First-principles data

At the PET-MAD-S 1.6 (machine-learned potential) level, ordered Zn2S0.5Se0.5Po (I-42m) (+2% uniaxial strain along [110]) shows an average volume per atom of 26.2 Å³/atom.